Calculated properties

When the reaction TiBr4 → TiBr3* + Br* at a full inhibitor layer of butanethiol (bound by BuSH → C4H9S* + ½ H2; 5.6 per nm²), less one molecule per cell, on TiN (100), bare (surface cell area 1.78 nm², p = 10 Pa) is calculated with transition-state theory on optB88-vdW//r2SCAN+rVV10 (remark: not checked against measurements; an unconfirmed saddle; other bonds change too; the inhibitors move aside, over an unknown barrier; the reference layer relaxed to a lower form; with estimated vibrations), the log10 of the reverse rate constant in s⁻¹ (400 °C) is 4.5.